Simulation summary

Mg2InAlF8 (C2/m, No. 12); r2SCAN; me* 1.00 m0
Cs2AgGaCl6 (Fm-3m, No. 225); r2SCAN+rVV10; me* 0.30 m0
HgCd4Se5 (R3m); r2SCAN+rVV10; me* 0.07 m0
C4H2N2O2STl2 (P2_1/c, No. 14); r2SCAN+rVV10; me* 0.93 m0
K2PbVCl6 (P-1); r2SCAN+U+rVV10; me* 2.50 m0
NaHg2UCl6 (Fm-3m, No. 225); r2SCAN+U; me* 7.10 m0
Cs2AgPdO4 (Amm2, No. 38); r2SCAN; me* 12.00 m0
FrK2Au3Sb2 (R-3m, No. 166); r2SCAN+rVV10; me* 0.24 m0